First-principles data

formula; space group; system; functional; result
Nb4Au; C2/m; (001) surface, 5.4 Å film; r2SCAN meta-GGA; E_vac − EF 3.76 eV
RhGa4; P-421c; (101) surface, 7.9 Å film; MS-B86bl; E_vac − EF 3.79 eV
Ag2TeI6; R-3, No. 148; -; r2SCAN+D3(BJ); calculated band gap Eg 1.56 eV
Hf5Zr7Fe2Ni2; C2, No. 5; -; r2SCAN meta-GGA; calculated band gap Eg 0.00 eV
(10-10)-oriented Sc4PdNi2Zn surface; R-3m, No. 166; 6.5 Å film; vdW-DF2; calculated band gap Eg 0.00 eV
(11-20)-oriented TaVMoC2 surface; R3m, No. 160; 7.6 Å film; r2SCAN meta-GGA; density of electronic states g(E) within roughly 0.2 eV on either side of the Fermi level 0.667 states/eV per atom
Y5Sc3Sb8; R-3m, No. 166; neutral Sc-on-Y antisite defect (site 1 of 3), 32-atom cell; HSE06 hybrid DFT; calculated E_gap (HOMO-LUMO) 0.000 eV
AuCu; Pm-3m; (110) surface, 10.8 Å film; HSE06 hybrid DFT; E_vac − EF 4.77 eV